{"compound": "Nb5Co4Ru2Pt", "space_group": "Imm2", "method": "HISS", "remark": "doubtful: it includes the strain energy of another functional's geometry", "mixing enthalpy with respect to Immm Nb5Ru6Pt and Immm Nb5Co6Pt [meV/atom]": -29.71}